ωB97M-V//ωB97X-D3(BJ) predicts that gaseous SnH2(CO) (name: carbonyldihydridotin) has a Sn 5p component of the MO hosting the attached electron after dissociation of the anion of 100 % and a root-mean-square radius of the orbital occupied by the excess electron in the dissociated anion of 2.2 Å. optB88-vdW//rev-vdW-DF2 predicts that HI adsorbed on Si-terminated RhSi(011) (MnP type, axes b < a < c) carrying 8.8 preadsorbed I per nm² (slab cell with a surface area of 1.58 nm²) (remark: the same calculation in rev-vdW-DF2 missed its lab check on clean surfaces; an adsorbed state may be short-lived; it binds differently on the clean surface) has a change in adsorption energy relative to the clean surface (positive = weaker binding) of 0.11 eV. DD-r²SCAN predicts that the point defect Ti_Ga in beta-gallium(III) oxide (space group #12) (on Ga bonded to 6 O at 2.00 Å on average, magnetization 0 μB per cell at charge +1 and 1 μB per cell at charge 0) (remark: such values missed their lab check) has a reorganisation energy λ for q = +1, starting at the q = 0 equilibrium geometry of 1.13 eV, a Huang-Rhys parameter for charge state +1, from the relaxed geometry of charge state 0 of 19, an accepting-mode phonon energy ħΩ for charge state +1, along the +1/0 configuration coordinate of 56 meV, a reorganisation energy λ for q = 0, starting at the q = +1 equilibrium geometry of 1.17 eV, a Huang-Rhys parameter for charge state 0, from the relaxed geometry of charge state +1 of 20 and an accepting-mode phonon energy ħΩ for charge state 0, along the +1/0 configuration coordinate of 53 meV. harmonic transition-state theory on optB88-vdW//rev-vdW-DF2 predicts that the loss of one O atom from adsorbed CO2 to the Hf/N-terminated HfN(100) surface, leaving CO* and O* (remark: the same calculation in rev-vdW-DF2 missed its lab check on barriers) has a log10 of the forward rate constant in s⁻¹ at 200 °C of 11.4, a log10 of the forward rate constant in s⁻¹ at 300 °C of 11.9, a log10 of the forward rate constant in s⁻¹ at 400 °C of 12.2, a log10 of the reverse rate coefficient in s⁻¹ per surface site at 300 °C, for unit coverages of the reacting species of 9.7 and a log10 of the reactive sticking probability at 300 °C of 0.0. DFT-HSE06 gives the point defect Zn_Hf in HfZrO4 (HZO) (space group #7) (polar orthorhombic phase, Hf and Zr in alternate (001) planes, charge -1, spin 1/2, about C1 symmetry, nucleus: O with 1 Hf at 2.00 Å, 1 Zr at 2.09 Å and 1 Zn at 2.16 Å, 2.68 Å from the atom with the most spin) (remark: this charge is never the stable one) a smallest-magnitude principal value of the ¹⁷O hyperfine tensor of 0.18 MHz, a ¹⁷O A-tensor eigenvalue of intermediate magnitude of 0.37 MHz, a ¹⁷O HFC principal value A_ii (greatest in magnitude) of -18.8 MHz and a core-polarization contribution to the ¹⁷O isotropic hyperfine coupling constant of 5.10 MHz. r²SCAN+rVV10 gives the Pt(111)/wz-Al0.67Sc0.33N(0001)/Pt(111) heterostructure under short-circuit conditions (8 cation planes thick, ordered alloy with zigzag chains of the rarer cation, fcc Pt strained to fit the film, single domain, with 1/3 O added for each outermost cation at its top interface, polarized toward the top interface) (remark: not checked against measurements; an interface reacted) a change in conduction band offset at the top electrode relative to the stoichiometric interface of -1.29 eV. DFT-HSE06 predicts that the (Si_Al + H_i) complex in sapphire (aluminum oxide) (total spin moment of 0 μB in the +2 charge state and 1 μB in the +1 charge state) (remark: it has rearranged away from the named sites; one charge is never the lowest (negative U); the pair isn't bound at some charges) has a generalized coordinate change ΔQ, charge states +2/+1 of 2.18 amu^½ Å and a largest shift in atomic position between the relaxed +2 and +1 charge states of 1.02 Å. HSE06 on r²SCAN geometries gives S on Si's site at the 90° Shockley partial in Si (space group Fd-3m) (Burgers vector 1/6⟨112⟩, line along ⟨110⟩, glide plane (111), core structure: glide set, with the single-period reconstruction, one defect per 15.4 Å of line) (remark: the same calculation in r2SCAN missed its lab check; the clean core has a lower form, which was corrected for) a dislocation binding energy for a Fermi level 0.1 eV above the valence band maximum, positive if attractive of 0.85 eV and a dislocation binding energy for a Fermi level 0.98 eV above the valence band maximum, positive if attractive of 1.81 eV. harmonic transition-state theory on rev-vdW-DF2 gives Al(CH3CH(CH2)CH3)3* → Al(CH3CH(CH2)CH3)2* + CH3CH(CH2)CH3* on the mixed Al/Sc-terminated (111) surface of Al3Sc with 6.9 Cl/nm² preadsorbed (slab cell with a surface area of 2.03 nm²) (remark: this method missed its lab check on clean surfaces' barriers; the layer rearranges into a higher form than its reference, and a lower one may exist; may be too fast, as any rise to the separated fragments isn't counted) a log10 of the forward rate constant in s⁻¹ at 200 °C of 3.9, a log10 of the forward rate constant in s⁻¹ at 300 °C of 5.4 and a log10 of the forward rate constant in s⁻¹ at 400 °C of 6.5. DFT-r2SCAN gives Si-for-Zr substitution in amorphous Ru50Zr50 (site-averaged) (remark: not checked against measurements; a learned potential made the glass; only 1 site gave a value) a substitutional defect formation energy (bulk Si and bulk Zr reservoirs) of 0.41 eV. DFT-r2SCAN predicts that the (S_As + V_Ga) complex in GaAs (gallium(III) arsenide) (most stable configuration of each charge state) has a defect relaxation volume in charge state -2 at E_F = E_VBM of -16.9 Å3, a ΔV_rel (q = -2, E_F = E_C) of -52.3 Å3, a rate of change of the formation energy with equibiaxial tensile strain in (001), charge -2, Fermi level at the top of the valence band of 87 meV/%, a strain sensitivity of the defect formation energy under [110] uniaxial tensile stress, signed minimum over orientations (q = -2, Fermi level at VBM) of 36 meV/% and a formation energy change per unit tensile strain under [110] uniaxial stress, highest value over orientations, q = -2, E_F at the valence band maximum of 50 meV/%. ωB97M-V//r²SCAN+rVV10 gives MoO2Cl2/fluorinated rutile-GeO2(110) (F_t 5.6 nm⁻², F_br 5.6 nm⁻²) (coverage 0.93 per nm², reacted: MoO2FCl2 (with F from the surface, on Ge)) (remark: not checked against measurements; depends on the slab's thickness; other products may be lower) an E_ads for reactive adsorption from the gas phase (negative if exothermic) of -0.56 eV.